## LaZnFeSnO₆ [Pc]
r2SCAN+U results
hole effective mass at 19° from the a axis: 4.8 m_0
mh* (∥ b): 5.8 m_0
hole effective mass at 19° from the c* axis: 8.9 m_0

## MnF₆ [P-1]
r2SCAN+U+rVV10 results
hole mass 20° off the (010) normal: 3.4 m_0
hole effective mass at 6° from the a axis: 6.8 m_0
hole effective mass at 4° from the c* axis: 9.3 m_0

## NaInCl₂F₂ [P2/c]
DFT-r2SCAN results
mh* at 8° from [101]: 0.92 m_0
mh* at 2° from [10−1]: 9.7 m_0

## CdSbAt [P2₁/m]
r2SCAN+rVV10 results
mh* (∥ a): 0.24 m_0
mh* (∥ b): 2.5 m_0
out-of-plane hole effective mass (⊥ ab): 5.2 m_0

## K₂NdErSe₄ [P2/m]
r2SCAN+rVV10 results
mh* (∥ a): 0.53 m_0
mh* (∥ b): 0.53 m_0
out-of-plane hole effective mass (⊥ ab): 2.8 m_0

## Rb₂CdPH [P2₁/m]
r2SCAN+rVV10 results
mh* (∥ b): 1.0 m_0
mh at 3° to [001]: 4.7 m_0
hole mass 3° off the bc-plane normal: 24 m_0

## CeTh₂O₆ [P-3m1]
DFT-r2SCAN results
basal-plane hole effective mass: 1.6 m_0
effective mass of holes in the c direction: 1.4 m_0

## BPN₃H₉ [P2₁/c]
r2SCAN+rVV10 results
mh at 2° to [001]: 1.5 m_0
mh* (∥ b): 4.8 m_0
hole mass 2° off the bc-plane normal: 32 m_0

## Rb₃Au₂TlSb₂ [Pm]
r2SCAN+rVV10 results
mh* (∥ b): 0.31 m_0
mh* at 5° from [101]: 0.44 m_0
mh* at 11° from [10−1]: 0.72 m_0

## TaS4 [C2/c]
r2SCAN+rVV10 results
hole mass 14° off the bc-plane normal: 0.29 m_0
mh at 14° to [001]: 2.2 m_0
mh* (∥ b): 5.2 m_0

## ZnNiTiO₄ [Imma]
r2SCAN+U results
mh* (∥ a): 0.96 m_0
effective mass of holes in the c direction: 21 m_0
mh* (∥ b): 44 m_0

## Na₂ThP₂ [P-3m1]
DFT-r2SCAN results
basal-plane hole effective mass: 1.1 m_0
effective mass of holes in the c direction: 1.5 m_0

## Tl₃MnSb₂S₆ [P-1]
DFT-r2SCAN results
mh* at 17° from [11−1]: 0.46 m_0
mh* at 15° from [101]: 0.92 m_0
mh* at 25° from [011]: 2.9 m_0

## In₂AlP₃ [I-4m2]
DFT-r2SCAN results
basal-plane hole effective mass: 0.42 m_0
effective mass of holes in the c direction: 0.55 m_0

## RuAsTe [P2₁/c]
DFT-r2SCAN results
hole effective mass at 2° from the a axis: 0.40 m_0
mh* (∥ b): 0.89 m_0
hole effective mass at 2° from the c* axis: 1.4 m_0

## Cs₂Gd₆N₂Te₇ [C2/m]
r2SCAN+rVV10 results
mh* (∥ b): 0.16 m_0
hole effective mass at 10° from the c* axis: 1.3 m_0
hole effective mass at 10° from the a axis: 2.4 m_0